When the elementary step H₂* → 2H* on Ru(0001) in the presence of 5.9 C₂H₅* per nm² (1.02 nm² cell) is calculated with harmonic transition-state theory on r2SCAN+rVV10//rev-vdW-DF2 (remark: the same calculation in rev-vdW-DF2 missed its lab check on clean surfaces' barriers; any barrier to entering the layer is left out; no saddle, as the path falls straight to the products), the log10 of the unblocked reaction probability per gas-surface encounter at 300 °C (no blocking by the layer) is 0.0.